Calculated properties

Tl₂BaS₂ [R-3m], substitutional Cd impurity at the Tl site, 1 in 14 by DFT-r2SCAN (remark: doubtful: it includes the strain energy of another functional's geometry) -> substitution energy 0.77 eV
Th3P4-type Th₃As₄, substitutional Y impurity at the Th site, 1 in 12 by DFT-r2SCAN -> substitution energy 0.56 eV
γ′-trinickel aluminide [Pm-3m], substitutional Au impurity at the Al site, 1 in 8 by DFT (LDA) (remark: doubtful: it includes the strain energy of another functional's geometry) -> substitution energy 2.70 eV
GaCdNO [Pca2₁], substitutional Hg impurity at the Ga site, 1 in 8 by OFR2 (remark: doubtful: it includes the strain energy of another functional's geometry) -> substitution energy 5.01 eV
monoclinic lanthanum tantalate, substitutional Sr impurity at the La site, 1 in 4 by DFT-PBEsol -> substitution energy 3.94 eV
Mo3VS6Se2 [Imm2], Te substituting for Se, 1 in 4 by r2SCAN+D3(BJ) -> substitution energy 0.80 eV
stannite Cu2ZnGeS4 [I-42m], Re substituting for Zn, 1 in 5 by r2SCAN+D3(BJ)-ATM -> substitution energy 3.72 eV
Zr₂Al₄C₅ [R-3m], substitutional Bi impurity at the Al site (site 1 of 2), 1 in 12 by DFT-PBEsol -> substitution energy 3.60 eV
anti-ReO3 copper nitride, substitutional As impurity at the Cu site, 1 in 24 by optB86b-vdW (remark: doubtful: it includes the strain energy of another functional's geometry) -> substitution energy 2.08 eV
Nb₅Ta₃P₈ [Cm], substitutional C impurity at the P site (site 4 of 8), 1 in 16 by DFT-HSE06 -> substitution energy 2.66 eV
AlPd [P2₁3], substitutional Au impurity at the Pd site, 1 in 16 by DFT (LDA) (remark: doubtful: it includes the strain energy of another functional's geometry) -> substitution energy 0.67 eV
niobium diarsenide [C2/m], substitutional Ga impurity at the As site (8-fold site), 1 in 24 by DFT-HSE06 (remark: doubtful: it includes the strain energy of another functional's geometry) -> substitution energy 1.81 eV
MoW₂NbTe₈ [Pmm2], substitutional I impurity at the Te site (next to 1 Nb and 2 W), 1 in 16 by PET-MAD-S 1.6 (machine-learned potential) (remark: doubtful: it includes the strain energy of another functional's geometry) -> substitution energy 0.14 eV
GeS2 [P42/nmc], Rh substituting for Ge, 1 in 8 by DFT (LDA) (remark: doubtful: it includes the strain energy of another functional's geometry) -> substitution energy 1.69 eV
Cu₂LaGeSi [I4mm], substitutional Bi impurity at the Si site, 1 in 5 by r2SCAN+SOC (remark: doubtful: it includes the strain energy of another functional's geometry) -> substitution energy 0.76 eV
Mn3Fe4 [R3], Cu substituting for Fe (site 2 of 2), 1 in 20 by DFT-PBEsol (remark: doubtful: the cells may differ in a second way, such as a distortion that only some of them made, so their differences needn't come from the stated change) -> substitution energy 0.46 eV
SrMg3Cu8 [P3m1], Mn substituting for Mg (next to 12 Cu and 4 Mg), 1 in 9 by MACE-MPA-0 (machine-learned potential) -> substitution energy 0.84 eV
AlGaPSb [Pm], substitutional Ge impurity at the Sb site (site 2 of 2), 1 in 8 by DFT-PBEsol (remark: doubtful) -> substitution energy 0.51 eV
ZnAu₇ [Fm-3m], substitutional Ga impurity at the Zn site, 1 in 4 by DFT-HSE06 (remark: doubtful: it includes the strain energy of another functional's geometry) -> substitution energy 0.24 eV
rocksalt tin selenide, substitutional Co impurity at the Sn site, 1 in 16 by SevenNet-0 (machine-learned potential) -> substitution energy 1.41 eV
Sc₁₀Sb₃As₃ [P-62m], substitutional Sn impurity at the As site, 1 in 6 by DFT-PBEsol -> substitution energy 0.97 eV
SrB₂S₄ [Cc], substitutional Bi impurity at the S site (site 2 of 4), 1 in 24 by DFT-PBEsol -> substitution energy 3.68 eV
Ga₂Pt₂Ba [I4/mmm], substitutional La impurity at the Ba site, 1 in 5 by DFT-r2SCAN -> substitution energy -0.78 eV
RhTe6I3 [R-3c], Ru substituting for Rh, 1 in 4 by vdW-DF-C09 (remark: doubtful: it includes the strain energy of another functional's geometry) -> substitution energy 1.17 eV